Calculated properties

In8SeS5 (P2/m)
functional: DFT (PBEsol)
remark: doubtful: it includes the strain energy of another functional's geometry
alloy formation enthalpy from the Pnnm parent compounds In₄Se₃ and In₄S₃: 1.839 meV per atom